Calculated properties

CaIrO4 (C2/c) was studied in r2SCAN, where its density equals 5.834 g/cm³, its mean distance to the nearest neighbour equals 1.969 Å, its lattice constant c equals 6.147 Å and its mean distance from Ca to its 6 nearest neighbours equals 2.359 Å.
Sb3TeSe (P2/m) was studied in r2SCAN, where its density equals 6.216 g/cm³, its mean distance to the nearest neighbour equals 2.908 Å, its lattice constant a equals 7.263 Å, its lattice constant b equals 4.161 Å, its lattice constant c equals 10.55 Å and its β of the conventional cell equals 106.6 °.
Ni4Cu2Ag2InSn3 (Imm2) was studied in r2SCAN, where its density equals 8.371 g/cm³, its mean distance to the nearest neighbour equals 2.536 Å, its lattice constant a equals 5.489 Å, its lattice constant b equals 8.442 Å, its lattice constant c equals 8.977 Å and its mean distance from In to its 6 nearest neighbours equals 2.685 Å.
Within PBEsol, ordered Y2NiSi0.5Ge1.5 (Cm) is found to have a density of 6.282 g/cm³, a mean distance to the nearest neighbour of 2.600 Å, a lattice constant a of 10.27 Å, a lattice constant b of 4.168 Å, a lattice constant c of 10.05 Å and a β of the conventional cell of 117.8 °.
VW3C4 (Fmm2) was studied in r2SCAN, where its density equals 13.27 g/cm³, its mean distance to the nearest neighbour equals 2.177 Å, its lattice constant a equals 5.603 Å, its lattice constant b equals 5.788 Å, its lattice constant c equals 10.04 Å and its mean distance from V to its 6 nearest neighbours equals 2.176 Å.
Cd2HgO3 (Cc) was studied in r2SCAN+D3(BJ), where its density equals 9.449 g/cm³, its mean distance to the nearest neighbour equals 2.161 Å, its lattice constant a equals 5.999 Å, its lattice constant b equals 10.03 Å, its lattice constant c equals 6.009 Å and its β of the conventional cell equals 113.1 °.
Within HSE06, Cs2SnBrClI2 (C2/m) is found to have a density of 3.911 g/cm³, a mean distance to the nearest neighbour of 3.225 Å, a mean distance from Cl to its 2 nearest neighbours of 2.810 Å and a mean distance from Br to its 2 nearest neighbours of 2.935 Å.
NbMoC2 (P-62m) was studied in r2SCAN, where its density equals 8.080 g/cm³, its mean distance to the nearest neighbour equals 2.225 Å, its lattice constant a equals 5.160 Å, its lattice constant c equals 5.693 Å, its mean distance from Mo to its 6 nearest neighbours equals 2.228 Å and its mean distance from Nb to its 6 nearest neighbours equals 2.237 Å.
VRu2Si (P42/mmc) was studied in r2SCAN, where its density equals 9.057 g/cm³, its mean distance to the nearest neighbour equals 2.534 Å, its lattice constant a equals 5.925 Å, its lattice constant c equals 5.873 Å and its mean distance from Si to its 8 nearest neighbours equals 2.534 Å.
ordered Hf0.5Ti3.5Mo3 (Pm) was studied in r2SCAN, where its density equals 7.876 g/cm³, its mean distance to the nearest neighbour equals 2.704 Å, its lattice constant a equals 7.105 Å, its lattice constant b equals 4.465 Å, its lattice constant c equals 7.775 Å and its β of the conventional cell equals 111.4 °.
Hf2PtS2Se4 (Cm) was studied in r2SCAN+D3(BJ), where its density equals 7.412 g/cm³, its mean distance to the nearest neighbour equals 2.512 Å, its lattice constant a equals 13.80 Å, its lattice constant b equals 3.679 Å, its lattice constant c equals 8.612 Å and its β of the conventional cell equals 107.3 °.
Within r2SCAN, La2YAlO6 (P21/c) is found to have a density of 6.224 g/cm³, a mean distance to the nearest neighbour of 2.059 Å, a lattice constant a of 5.654 Å, a lattice constant b of 5.729 Å, a lattice constant c of 9.794 Å and a β of the conventional cell of 124.6 °.
Within r2SCAN, ordered HfZr0.5Ti1.5In (Fmmm) is found to have a density of 8.574 g/cm³, a mean distance to the nearest neighbour of 3.036 Å, a lattice constant a of 8.572 Å, a lattice constant b of 8.601 Å, a lattice constant c of 8.631 Å and a mean distance from Ti to its 12 nearest neighbours of 3.041 Å.
ordered Hf0.5Zr0.5Se3 (P-1) was studied in HSE06+D3, where its density equals 6.438 g/cm³, its mean distance to the nearest neighbour equals 2.519 Å, its lattice constant a equals 6.549 Å, its lattice constant b equals 6.550 Å, its lattice constant c equals 10.33 Å and its mean distance from Hf to its 8 nearest neighbours equals 2.746 Å.
Within r2SCAN, Fe13SnGe2 (P4/mmm) is found to have a density of 8.255 g/cm³, a mean distance to the nearest neighbour of 2.490 Å, a lattice constant a of 5.846 Å, a lattice constant c of 5.826 Å, a mean distance from Ge to its 8 nearest neighbours of 2.528 Å and a mean distance from Sn to its 8 nearest neighbours of 2.609 Å.
Ca4HfPtO8 (P2/m) was studied in r2SCAN, where its density equals 6.097 g/cm³, its mean distance to the nearest neighbour equals 2.142 Å, its lattice constant a equals 5.728 Å, its lattice constant b equals 3.247 Å, its lattice constant c equals 9.692 Å and its β of the conventional cell equals 90.65 °.
Within HSE06, K5RbBr6 (Cm) is found to have a density of 2.767 g/cm³, a mean distance to the nearest neighbour of 3.320 Å, a lattice constant a of 8.047 Å, a lattice constant b of 13.94 Å, a lattice constant c of 8.569 Å and a β of the conventional cell of 108.3 °.
Within PBEsol, MnNi3Te4 (P-43m) (remark: not the ground state) is found to have a density of 7.264 g/cm³, a mean distance to the nearest neighbour of 2.475 Å, a lattice constant a of 5.534 Å and a mean distance from Te to its 4 nearest neighbours of 2.489 Å.
PtTa2Te6 (C2/m) was studied in r2SCAN+rVV10, where its density equals 8.885 g/cm³, its mean distance to the nearest neighbour equals 2.711 Å, its lattice constant a equals 13.71 Å, its lattice constant b equals 3.592 Å, its lattice constant c equals 11.28 Å and its β of the conventional cell equals 117.1 °.
ordered ZrPtTe0.5SSe2.5 (Pm) was studied in r2SCAN+rVV10, where its density equals 6.909 g/cm³, its mean distance to the nearest neighbour equals 2.582 Å, its lattice constant a equals 6.448 Å, its lattice constant b equals 3.719 Å, its lattice constant c equals 11.62 Å and its β of the conventional cell equals 90.02 °.
Within r2SCAN, La4Pt3AuGe8 (Cm) is found to have a density of 9.282 g/cm³, a mean distance to the nearest neighbour of 2.691 Å, a lattice constant a of 8.902 Å, a lattice constant b of 8.891 Å, a lattice constant c of 8.955 Å and a β of the conventional cell of 104.4 °.
Within PBEsol, NaZnHgGaO4 (I-4) is found to have a density of 6.428 g/cm³, a mean distance to the nearest neighbour of 1.979 Å, a lattice constant a of 5.081 Å, a lattice constant c of 8.460 Å, a mean distance from Hg to its 4 nearest neighbours of 2.270 Å and a mean distance from Zn to its 4 nearest neighbours of 1.965 Å.
ZrWN2 (P-6) was studied in r2SCAN, where its density equals 10.69 g/cm³, its mean distance to the nearest neighbour equals 2.102 Å, its lattice constant a equals 5.273 Å, its lattice constant c equals 5.863 Å and its mean distance from Zr to its 3 nearest neighbours equals 2.195 Å.
ScGa2CrO6 (R3) was studied in HSE06, where its density equals 5.430 g/cm³, its mean distance to the nearest neighbour equals 1.937 Å, its lattice constant a equals 5.073 Å, its lattice constant c equals 13.69 Å and its mean distance from Ga to its 6 nearest neighbours equals 2.019 Å.